Computed values

wurtzite AlN in P63mc, Fe on Al's site, charge -1, 4 unpaired electrons, no free-carrier scattering, 1e20 defects/cm³, averaged over directions by r2SCAN + T-matrix and Boltzmann transport (remark: this method missed its lab check on dopants that give free carriers; leaves out scattering by the defect's spin or reorientation) -> LTC at 300 K with the defect modelled solely by its mass difference ΔM 229 W/(m K)
MgO, bromine incorporated on the oxygen sublattice, N_defect = 1e20 cm^-3, charge state +1, free-carrier scattering omitted by r2SCAN + T-matrix and Boltzmann transport (remark: this method missed its lab check on dopants that give free carriers; the defect's scattering is probably a little low) -> LTC at 300 K with a 20 nm boundary MFP 15.1 W/(m K), LTC at 300 K with a 100 nm boundary MFP 22.6 W/(m K), LTC at 300 K with a 1000 nm boundary MFP 30.1 W/(m K)
GaN, lithium incorporated on the gallium sublattice, defect charge -2, conc. 1E20 cm-3, w/o free-carrier scattering, directional avg. by HSE06 (partly with r2SCAN force constants) + T-matrix and Boltzmann transport (remark: the same calculation in r2SCAN missed its lab check on dopants that give free carriers; the defect's scattering is probably a little low) -> phonon thermal conductivity at 300 K with defect-induced force-constant changes but no mass difference 130 W/(m K)
cubic BN, magnesium incorporated on the boron sublattice, defect density 1e20 cm-3, +1 charge state, 2 unpaired spins, electron-phonon scattering not included by PBEsol (partly with r2SCAN force constants) + T-matrix and Boltzmann transport (remark: the same calculation in r2SCAN missed its lab check on dopants that give free carriers; the defect's scattering is probably a little low; leaves out scattering by the defect's spin or reorientation; rough, as its spin state depends on the k-points) -> phonon thermal conductivity at 300 K with defect-induced force-constant changes but no mass difference 393 W/(m K)